Simulation summary

1. InGaZnO₄ (space group #10), W–Zn complex (W_In–Zn_Ga), Ga and Zn ordered in rows, charge +1, spin 1/2, on the In site with 6 O at a mean 2.19 Å, about C1 symmetry, nucleus: W with 6 O at 1.87 to 2.07 Å, part of the defect and with the most spin: hybrid DFT (HSE06) (remark: transition-metal guests' couplings missed their lab check; much of the isotropic part may be the PAW potential's error; the PAW potential made test molecules' isotropic parts too large; the orbital term is left out, and may be large; the isotropic part lacks core polarization; in a test radical the isotropic part was over 25% off the all-electron value) ¹⁸³W hyperfine tensor principal value of smallest magnitude -81.5 MHz, ¹⁸³W hyperfine tensor principal value of intermediate magnitude -93.0 MHz, largest-magnitude principal value of the ¹⁸³W hyperfine tensor -190 MHz